spin-polarised G0W0 from r2SCAN run on calcium cobalt nitride (Ca3CoN3) [P63/m], start: r²SCAN finished: margin from the conduction edge up to the lowest empty d level by G0W0 from r2SCAN = 0.00 eV
spin-polarised G0W0 from r2SCAN run on cadmium iron fluoride (CdFe2F6) [P42/mnm], start: r²SCAN finished: margin from the conduction edge up to the lowest empty d level by G0W0 from r2SCAN = 2.02 eV